SevenNet-l3i5 (machine-learned potential) predicts that orthorhombic AgAuO (Cmme) (remark: doubtful: it relaxed to a cell whose proportions differ from the given one's by over 8%) has an average volume per atom of 18.4 Å³/atom.
DFT (LDA) predicts that trigonal In2Ga2P2BiSb (P3m1) (2 + 2 superlattice) has an average DOS within approximately ±0.4 eV of the Fermi level of 0.229 states/eV per atom.